Formula	Case	Functional	Remark	Segregation energy from its most stable site in bulk Rh (negative if bound) (most stable site) [eV]
Ni at the Σ3(111)[1-10] coherent twin boundary in fcc Rh	boundary loaded with 1.33 solute atoms per nm²	RPBE	the same calculation in r2SCAN missed its lab check	-0.03